{"compound": "N on O's site in amorphous InGaZnO4 of low density (5.53 g/cm³)", "system": "at an O site originally bonded to Ga at 1.81 Å, Ga at 1.90 Å, In at 2.14 Å", "method": "HISS", "remark": "a learned potential made the glass; not checked against measurements, and a related check on crystals missed; one site in one model", "energy of reaction of ½N2 with the oxygen vacancy of charge 0 to give a filled site of charge -1 (Fermi level at the bottom of the conduction band, negative if energetically favourable) [eV]": 0.19, "energy of reaction of ½N2 with the oxygen vacancy of charge +2 to give a filled site of charge -1 (Fermi level at the bottom of the conduction band, negative if energetically favourable) [eV]": -0.02}